First-principles data

r2SCAN+U gives O6TaTiV2 in No. 1 a nearest neighbours (Ti–O) of 1.94 Å, a nearest neighbours (Ta–O) of 1.95 Å and a nearest neighbours (V–O) of 2.09 Å.